First-principles data

TASK run on substitutional Hf on an Al site near the amorphous HfO2/amorphous Al2O3 interface, 2.1 Å into the amorphous Al2O3 from interface 1, at a site bonded to 5 O (remark: one site in one model; shallow levels aren't counted) finished: stable charge state at the VBM of amorphous HfO2 = 1 e, stable defect charge for the Fermi level at the bottom of the conduction band of amorphous HfO2 = 0.00 e
HSE06 run on missing O atom with N added, near the boundary of amorphous HfO2 on amorphous SiO2, 0.8 Å into the amorphous SiO2 from interface 1 (remark: one site in one model; shallow levels aren't counted) finished: stable charge state at the VBM of amorphous HfO2 = 1 e, stable defect charge for the Fermi level at the bottom of the conduction band of amorphous HfO2 = -1 e